Computed values

r²SCAN+D3(BJ)+SOC predicts that trigonal ordered Sn0.5Ge1.5C(11-20) surface (P3m1, trigonal) (3.6 Å thick film) (remark: doubtful: it includes the strain energy of another functional's geometry) has a γ_surf of 1.0 J/m². HSE06+D3 gives monoclinic AlIn2GaSe2S2 (Cm, monoclinic) (remark: doubtful: it relaxed to a cell whose proportions differ from the given one's by over 8%) a cell volume per atom of 26 Å^3/atom. DFT (PBEsol) gives monoclinic Cs2CeIBr5 (Cm, monoclinic) a cell volume per atom of 38 Å^3/atom. r²SCAN+SOC predicts that the (110) surface of Na2Tl3Br5 (C2/m) (8.4 Å film) has an E_vac − E_CBM of 2.6 eV. HISS predicts that the (001) surface of BaTiO3 (P21/m) (12.6 Å film) has a theoretical bandgap energy of 5.9 eV. In experiments on BaTiO3 (P4mm), the band gap is 3.3 eV (n-type). DFT (PBEsol) predicts that Fe_Ga in MAX-phase Ti2GaN (1 out of 8) has a density of states within about 0.4 eV of the Fermi energy of 0.465 states/eV per atom, a spin polarisation in the vicinity of the Fermi level of -4.58 % and a maximum local spin moment of 2.209 μ_B. PET-OMat-S (machine-learned potential) gives hexagonal Zr6CuGa2 (P-62m, hexagonal) (remark: doubtful: it relaxed to a cell whose proportions differ from the given one's by over 8%) a formation enthalpy of -0.3 eV atom⁻¹. PET-OMAD-S (machine-learned potential) gives trigonal Ba2Rh (P-3m1, trigonal) a formation enthalpy of -0.1 eV atom⁻¹. DFT (r2SCAN) predicts that tetragonal InSn3 (I4/mmm, tetragonal) (remark: doubtful: it relaxed to a cell whose proportions differ from the given one's by over 8%) has a cell volume per atom of 27 Å^3/atom. hybrid DFT (HSE06) predicts that a neutral Tl-on-Zn antisite in LiTlZnSe2 (C2/m) (30-atom cell) has a theoretical maximum bandgap in the neighbourhood of the Fermi energy of 1.001 eV and a theoretical occupied-unoccupied gap of 0.000 eV. rVV10 predicts that a nanosheet of monoclinic copper(III) fluoride (CuF3) (C2/m, monoclinic) (2-layer slab) has an E_vac − E_CBM of 8.8 eV. r²SCAN+D3(BJ)-ATM predicts that the (010) surface of In2PAs (Cm) (6.3 Å film) has a VBM depth below vacuum of 5.3 eV.